Calculated properties

crystal	space group	theory	shear modulus [GPa]	Young's modulus [GPa]
CoV16Si7O56	No. 148	DFT (r2SCAN)	49	114
ZnNi7Ge12O32	No. 8	r2SCAN+U	78	202
MgMn2Ni9	No. 123	DFT (r2SCAN)	89	227
PrAg2Zn3	No. 191	DFT (r2SCAN)	39	102
SrCu7O12	Im-3	DFT (r2SCAN)	78	206
Co2MnAl	No. 123	DFT (r2SCAN)	112	276
DyPtGa2	No. 63	DFT (r2SCAN)	60	154
MgAs2	No. 98	r2SCAN+rVV10	20	52